PtSn2S3Se3 (space group P3m1) (-1% uniaxial deformation along [1-100]) was studied in HSE06+D3, where its calculated band gap equals 0.97 eV. ZnMgRb2F6 (space group Fm-3m) was studied in HSE06+BSE, where its binding energy of the lowest direct exciton equals 2.198 eV and its refractive index at 589 nm with excitons equals 1.556. SrHg2Ga2 (space group P4/nmm) was studied in revTPSS (remark: doubtful: it includes the strain energy of another functional's geometry), where its formation energy equals -0.38 eV per atom. He (space group Fm-3m) (under 4 GPa) was studied in HSE06+D3, where its density equals 0.787 g/cm³. Sn3Cu5Ni4 (space group P3m1) was studied in MACE-MPA-0 (machine-learned potential), where its formation energy equals -0.04 eV per atom. Within Stillinger-Weber (force field), Zn5Cd3Se4Te4 (space group R3m) (-0.75% uniaxial deformation along [0001]) is found to have a volume of 27.2 Å³ per atom. Ge2H12B2N2 (space group P21/c) was studied in HISS, where its mean electron effective mass equals 0.69 electron masses. CsAgS3 (space group C2/c) (+2% biaxial strain in the (001) plane) was studied in r2SCAN (remark: doubtful), where its hole mass (harmonic mean over directions) equals 2.156 m_e. Within r²SCAN+D3(BJ), Bi2Sr3O4Te2 (space group R-3m) is found to have a volume of 21.7 Å³ per atom. Within r2SCAN, Ir3Sc4 (space group R-3m) (+1% uniaxial deformation along [11-20], cell otherwise fixed) is found to have a mean distance to the nearest neighbour of 2.750 Å, a shortest distance from Ir to its first shell of neighbours of 2.740 Å and a longest distance from Ir to its first shell of neighbours of 2.806 Å. Mo2Mn3Al (space group Cmmm) was studied in PET-OMat-S (machine-learned potential), where its volume equals 12.9 Å³ per atom. Within HSE06, HgCu2SiSeTe3 (space group Cm) is found to have a calculated smallest direct gap of 0.780 eV.